Crystal	Symmetry	Case	Method	Remark	Result
wurtzite GaN	P63mc	Si on Ga's site next to a vacancy of Ga, net spin 1 μB at charge -1 and 0 μB at charge -2	r2SCAN	this method missed its lab check	(-/2-) charge transition level above the VBM 1.39 eV; (-/2-) charge transition level below the CBM 0.97 eV
α-TeO2	P4_12_12	O-site P	HSE06	an unsure finite-size correction; the host's gap may be too narrow; not checked against measurements	(5+/3+) charge transition level above the VBM 1.81 eV; (5+/3+) charge transition level below the CBM 2.39 eV
zinc-blende GaAs	F-43m	defect pair of As-site Te and interstitial H, minimum-energy configuration at every charge state	DD-r²SCAN	the pair may not be bound	(2+/0) charge transition level above the VBM 0.30 eV; rate of change with pressure of E_T − E_V for the (+2/0) level -38 meV/GPa; pressure coefficient of the (+2/0) transition level relative to the conduction band, as depth below the CBM 151 meV/GPa
cubic Ga3AlP4	P-43m	interstitial N, ordered phase of the alloy	DD-RSH-CAM	a lower state may be missing; a charge may not be stable; this method missed its lab check	(2+/+) charge transition level above the VBM 0.21 eV; (2+/+) charge transition level below the CBM 2.17 eV; (+/0) charge transition level above the VBM 0.41 eV; (+/0) charge transition level below the CBM 1.97 eV
ZrSiO4	I41/amd	interstitial Mg	G0W0@r²SCAN + r²SCAN relaxation energies	the carriers may be the host's own; a lower state may be missing; a charge may not be stable; the host's gap may be too narrow; the carriers probably lie mostly on the host's atoms; not converged with the cell's size; not checked against measurements	(2+/+) charge transition level above the VBM 5.88 eV; (+/0) charge transition level above the VBM 5.50 eV
sphalerite ZnTe	-	Zn-site Co, minimum-energy configuration at every charge state	DD-r²SCAN	not checked against measurements	(0/-) charge transition level above the VBM 1.64 eV; rate of change with pressure of E_T − E_V for the (0/-1) level -30 meV/GPa; pressure coefficient of the (0/-1) transition level relative to the conduction band, as depth below the CBM 135 meV/GPa
zinc-blende ZnS	F-43m	interstitial O	HSE06	a lower state may be missing; the host's gap may be too narrow; this method missed its lab check	(+/0) charge transition level above the VBM 0.42 eV; (+/0) charge transition level below the CBM 2.95 eV; (0/2-) charge transition level above the VBM 2.32 eV; (0/2-) charge transition level below the CBM 1.05 eV
an adatom of Pt on free-standing monolayer GaSe	-	-	r²SCAN+rVV10	the same atoms are lower as another defect; such values missed their lab check	(-/2-) charge transition level above the VBM 2.69 eV; (-/2-) charge transition level below the CBM -0.10 eV; ε(-1/-2) vs. vacuum -3.39 eV
4H-SiC	P63mc	N on C's site next to a vacancy of C, on the hexagonal site of C and the quasi-cubic site of C, net spin 0 μB at charge +3 and 1 μB at charge +2, in a metastable form at charge +2	DD-r²SCAN	the pair isn't bound at some charges	(3+/2+) charge transition level above the VBM 1.24 eV; (3+/2+) charge transition level below the CBM 2.26 eV
monoclinic ZrO2	-	defect pair of Zr-site Sc and Zr-site Ta, minimum-energy configuration at every charge state	HSE06	its two charges lie on unlike sites or axes; not checked against measurements	(+/0) charge transition level above the VBM 0.41 eV; rate of change with pressure of E_T − E_V for the (+1/0) level 1 meV/GPa; pressure coefficient of the (+1/0) transition level relative to the conduction band, as depth below the CBM -5 meV/GPa
wurtzite CdS	P63mc	Te on S's site	DD-RSH-CAM	-	(2+/0) charge transition level above the VBM 0.33 eV; (2+/0) charge transition level below the CBM 2.48 eV
rhombohedral Bi3SbTe6	R-3m	Te-site As, chemically ordered alloy, 6c position with a first shell of 3 Bi at a mean radius of 3.07 Å	HSE06 + a hydrogenic model with r²SCAN's band mass	spin-orbit coupling matters here, and is left out; this method missed its lab check	(0/-) charge transition level above the VBM 0.00 eV; (0/-) charge transition level below the CBM 0.72 eV
wurtzite AlN	P63mc	interstitial O, net spin 0 μB at charge 0 and 1 μB at charge -1	r2SCAN	one charge is never the lowest (negative U); this method missed its lab check	(0/-) charge transition level above the VBM 3.16 eV; (0/-) charge transition level below the CBM 1.75 eV
isolated Y atom dissolved in a-SiOC (9% C, no H)	-	averaged over the lowest-energy site in each cell	HSE06 on r²SCAN geometries	not checked against measurements; the glass is a bond-switching model	(+/0) charge transition level above the VBM 4.36 eV
monoclinic HfO2	P21/c	La on Hf's site next to interstitial Cu, net spin 1 μB at charge -1 and 0 μB at charge -2	HSE06	one charge is never the lowest (negative U)	(-/2-) charge transition level above the VBM 4.82 eV; (-/2-) charge transition level below the CBM 0.90 eV
tetragonal InAlP2	P-4m2	Al-site W	DD-RSH-CAM	spin-orbit coupling matters here, and is left out; less sure for a partly filled d or f shell	(+/0) charge transition level above the VBM 1.38 eV; (+/0) charge transition level below the CBM 1.00 eV; (0/-) charge transition level above the VBM 1.92 eV; (0/-) charge transition level below the CBM 0.46 eV